With DFT-r2SCAN, we obtain for double perovskite NbScSr₂O₆ [P2₁/c, No. 14] an elastic constant C46 of 0.8 GPa.